DFT results

Within HSEsol, Tl₂₄Hg₇BeBr₄₀ (space group I4̄m2) is found to have a theoretical Eg^SOC of 2.55 eV, a ρ of 6.97 g cm⁻³ and a signed distance to the hull of all other phases (positive above) of 20 meV per atom.
Tl₂₃Mg₄AuCl₃₂ (space group Cmmm) was studied in HSEsol, where its theoretical Eg^SOC equals 2.80 eV, its ρ equals 5.18 g cm⁻³ and its signed distance to the hull of all other phases (positive above) equals 26 meV per atom.
Within hybrid DFT (HSE06), Cd7ZnTe8 (space group F-43m) is found to have a theoretical Eg^SOC of 1.31 eV.
HgZn₁₅Si₈O₄₀ (space group P1) was studied in hybrid DFT (HSE06), where its theoretical Eg^SOC equals 3.95 eV.
Within r2SCANh, RbLa20Ag3S32 (space group I-4) is found to have a theoretical Eg^SOC of 2.55 eV, a ρ of 5.19 g cm⁻³ and a signed distance to the hull of all other phases (positive above) of 26 meV per atom.
Mg4Hg4Si8P15N (space group P1) was studied in r2SCANh, where its theoretical Eg^SOC equals 1.98 eV, its ρ equals 4.11 g cm⁻³ and its signed distance to the hull of all other phases (positive above) equals 53 meV per atom.
Ga₈Sb₇P (space group F4̄3m) was studied in hybrid DFT (HSE06), where its theoretical Eg^SOC equals 0.00 eV, its ρ equals 5.39 g cm⁻³ and its signed distance to the hull of all other phases (positive above) equals 35 meV per atom.
Within HSEsol, PbMg₁₅Te₈S₈ (space group C2) is found to have a theoretical Eg^SOC of 2.27 eV, a ρ of 3.47 g cm⁻³ and a signed distance to the hull of all other phases (positive above) of 90 meV per atom.